Crystal  Space group  Case  Functional  ΔE_sub [eV]
Ca2Al2O5  Ima2  P substituting for O (site 3 of 3), 1 in 20  r2SCAN+D3(BJ)-ATM  7.50